Simulation summary

| crystal | space group | lab value | method | modulus of rigidity [GPa] | Young's modulus [GPa] |
|---|---|---|---|---|---|
| Zr3Mo5N3 | P4/mmm | - | DFT (r2SCAN) | 143 | 362 |
| In3MoO6 | P1 | - | r2SCAN+U | 42 | 116 |
| CaAuSb | P6_3mc | - | r2SCAN+rVV10 | 31 | 78 |
| AgZn2InSe4 | P-3m1 | - | r2SCAN+rVV10 | 20 | 54 |
| ErMnSi | Pnma | - | DFT (r2SCAN) | 61 | 149 |
| 1T-ZrTe2 | P-3m1 | - | r2SCAN+rVV10 | 20 | 49 |
| Mo2O3 | R-3c | - | r2SCAN+U | 71 | 188 |
| rock-salt CrN | Fm-3m | Young's modulus = 400 GPa (B1-NaCl) | DFT (r2SCAN) | 193 | 467 |